Computed values

## unsupported (100) nanosheet comprising 6 cationic layers of orthorhombic Pca21-ZrO$_{2}$, polar axis: c, supercell: 1×2 (51 Å²), surfaces: bare, defects per supercell: 2 Dy_Zr + 1 V_O, dopant position: second cation layer
PBEsol on r²SCAN+rVV10 geometries results
remark: the same calculation in r2SCAN+rVV10 missed its lab check; the doped film is only metastable; the doped film is only metastable with the dopants in the middle; includes a rearrangement of a face with the dopants in the middle
Dy dopant segregation energy referenced to the mid-film position, negative for favorable segregation: -0.124 eV per Dy